Computed values

C14 TiMn2; isotropic Eliashberg theory in PBEsol; superconducting critical temperature Tc from the isotropic Eliashberg equations: 12.6 K
Li4NbO5 (P-1); r²SCAN; bulk elastic modulus: 81 GPa